DFT results

Q: What does HSE12s give for the (110) surface of PtPd4 (I4/m) (13.0 Å film)?
A: The mean density of states in a window of roughly ±0.2 eV centred on EF is 1.187 states/eV per atom.

Task: estimate the r2SCAN+SOC result for the (110) surface of TaWN2 (Cmc21) (12.2 Å film).
Answer: mean density of states in a window of roughly ±0.2 eV centred on EF 0.366 states/eV per atom

Q: What does r²SCAN give for intermetallic Y2Ni2Cu3(100) surface (C2/m) (film thickness 13.2 Å)?
A: The mean density of states in a window of roughly ±0.2 eV centred on EF is 0.511 states/eV per atom.

Task: estimate the r²SCAN result for a (11-20)-oriented slab of CTa2 (~8 Å thick, outermost Ta replaced by Sc).
Answer: mean density of states in a window of roughly ±0.2 eV centred on EF 0.762 states/eV per atom

Task: estimate the r²SCAN result for intermetallic BaMgAu2Zn2(10-10) surface (P-3m1) (film thickness 7.8 Å).
Answer: mean density of states in a window of roughly ±0.2 eV centred on EF 0.483 states/eV per atom

Q: What does HISS give for a (010) slab of strontium calcium indium germanide SrCa2In2Ge (Cmcm) (film thickness 5.8 Å)?
A: The mean density of states in a window of roughly ±0.2 eV centred on EF is 0.362 states/eV per atom.

Task: estimate the GGA-PBEsol result for a (111)-oriented slab of lanthanum indium nitride La6In2N (approximately 12 Å thick, indexed in the ordered unit cell, with Fe on the outermost In sites) (remark: doubtful).
Answer: mean density of states in a window of roughly ±0.2 eV centred on EF 1.519 states/eV per atom

Q: What does r2SCAN+SOC give for WP2 (C2/m)?
A: The mean density of states in a window of roughly ±0.2 eV centred on EF is 0.265 states/eV per atom.